First-principles data

Q: What does r²SCAN+D3(BJ)-ATM give for the (1 0 0) Cd2ZnSeTe2 surface (Cmc2_1, #36) (6.6 Å thick layer)?
A: The surface formation energy is 0.39 J m-2.

Task: estimate the rMS-RPBEl result for the (0001) Ni3Au2In2 surface (R-3m, #166) (6.7 Å thick layer) (remark: doubtful).
Answer: DOS within ~0.2 eV of EF 0.568 states/eV per atom

Task: estimate the r²SCAN+rVV10 result for a freestanding sheet of Hf2Zr3S7Se3 (Cm, #8) (1L nanosheet).
Answer: ΔHf -1.71 eV/atom

Task: estimate the r²SCAN result for the (10-10) Hf2NiAsP surface (P6_3/mmc, #194) (9.8 Å thick layer).
Answer: electron work function 3.90 eV